crystal; system; method; remark; result
low-density amorphous SiO2; one H2O molecule; transition-state theory on r²SCAN on r²SCAN+rVV10 geometries; "not checked against measurements; the glass is a bond-switching model; may hold only below about 10^5 Pa; uncertain by an order of magnitude or more; a real film may be far more permeable; in some cells what the saddle joins is unconfirmed, or a lower path may be missing, or the top is approximate, as no saddle converged, or one of the path's saddles is unconfirmed, so the barrier may be too low"; log10 of the permeability in mol/(m s Pa) (dilute gas, 25 °C, median over 5 cells) -12.6
InGaZnO4 quenched into the amorphous state at 3 K ps⁻¹; "O atom (bonded to 1 In and 2 Ga; 3.24 Å from the defect) at an O vacancy (charge 0; the missing O was bonded to 1 In, 1 Ga and 2 Zn; nearest metals Zn at 1.4 Å, Zn at 1.7 Å, In at 2.3 Å, Ga at 2.7 Å and Ga at 3.1 Å)"; r2SCAN meta-GGA; "such values missed their lab check; a learned potential made the glass; includes a lasting rearrangement of the glass"; "quadrupole coupling C_Q of ¹⁷O 3.61 MHz; field-gradient asymmetry η 0.88"
reaction Ru(tmm)(CO)3* → Ru(tmm)(CO)2* + CO* on Ru(0001) precovered with 1.9 tmm per nm²; 1.59 nm² cell, tmm: trimethylenemethane; harmonic transition-state theory on r²SCAN+rVV10//rev-vdW-DF2; "the same calculation in rev-vdW-DF2 missed its lab check on clean surfaces' barriers; may be too fast, as any rise to the separated fragments isn't counted"; "log10 of the forward rate constant in s⁻¹ (200 °C) 11.7; log10 of the forward rate constant in s⁻¹ (300 °C) 11.8; log10 of the forward rate constant in s⁻¹ (400 °C) 12.0; log10 of the reaction probability per collision from the gas (300 °C, if the layer doesn't block it) 0.0"